DFT results

At the DD-PBE0 on HSE06 geometries level, the Sc–vacancy complex (Sc_Zr–Va_O) in baddeleyite (ZrO2) (charge 0, spin 1/2, on the O site with 3 Zr at a mean 2.09 Å, about C1 symmetry, nucleus: Zr with 6 O at 2.04 to 2.26 Å, 3.45 Å from the atom with the most spin) (remark: not checked against measurements) shows a ⁹¹Zr quadrupole coupling constant C_Q of -43.4 MHz.
At the DD-PBE0 on HSE06 geometries level, Sr on Hf's site next to Y on Hf's site in HfZrO4 (Pc) (polar orthorhombic phase, Hf and Zr in alternate (001) planes, charge 0, spin 1/2, about C1 symmetry, nucleus: Zr with 7 O at 2.06 to 2.23 Å, 2.13 Å from the atom with the most spin) (remark: a lower, rearranged state exists) shows a ⁹¹Zr quadrupole coupling constant C_Q of 29.9 MHz and a spin density integrated over the atom's Voronoi cell of -0.021 electrons.